Computed values

When Al3 Cu1 La2 (Cm) is calculated with GGA-PBEsol, the density of states within about 0.2 eV of the Fermi level is 0.482 states/eV per atom, the shear modulus (Hill average) is 39.90 GPa, the Young's modulus (Hill average) is 98.00 GPa, the Drude plasma energy (mean over directions) is 2.162 eV, the resistivity times mean free path, ρλ (mean over directions) is 37.02 10⁻¹⁶ Ω m² and the Poisson's ratio (Hill average) is 0.228.
When LiAg2Ge (Fm-3m) is calculated with GGA-PBEsol, the density of states within about 0.2 eV of the Fermi level is 0.243 states/eV per atom, the mean Fermi velocity is 10.39 10⁵ m/s, the Drude plasma energy (mean over directions) is 6.635 eV and the resistivity times mean free path, ρλ (mean over directions) is 11.68 10⁻¹⁶ Ω m².
We ran r2SCAN-L on Ag1 Au1 Nb1 (P63/mmc) and found that its density of states within about 0.2 eV of the Fermi level is 0.290 states/eV per atom.
When niobium disulfide (R-3m) (at a pressure of 0.5 GPa) is calculated with r2SCAN+D3(BJ), the density of states within about 0.2 eV of the Fermi level is 0.607 states/eV per atom and the mean Fermi velocity is 4.445 10⁵ m/s.
We ran HSE06 hybrid DFT on Ag1 Cu3 Ta6 (Amm2) and found that its density of states within about 0.2 eV of the Fermi level is 0.465 states/eV per atom.
When rhodium aluminide (P42/mmc) is calculated with GGA-PBEsol, the density of states within about 0.2 eV of the Fermi level is 0.652 states/eV per atom.
When cubic NbCo2Sn is calculated with HSE06 hybrid DFT, the density of states within about 0.2 eV of the Fermi level is 0.260 states/eV per atom, the spin polarisation near the Fermi level is 89.98 % and the largest spin moment on one atom is 1.628 μB.
When platinum silicide (C2/m) is calculated with DFT-LDA, the density of states within about 0.2 eV of the Fermi level is 0.294 states/eV per atom and the mean Fermi velocity is 10.56 10⁵ m/s.
We ran revTPSS on HfPdNi2Ge2 (P4mm) and found that its density of states within about 0.2 eV of the Fermi level is 1.022 states/eV per atom.
We ran GGA-PBEsol on Cu1 La1 Y2 (P4mm) and found that its density of states within about 0.2 eV of the Fermi level is 1.468 states/eV per atom.
We ran r2SCAN meta-GGA on C1 Ge3 Si2 Sn2 (Amm2) (at a pressure of 4 GPa) and found that its density of states within about 0.2 eV of the Fermi level is 0.106 states/eV per atom.
When Ca2YGa3 (P4/mmm) is calculated with optB88-vdW, the density of states within about 0.2 eV of the Fermi level is 0.461 states/eV per atom.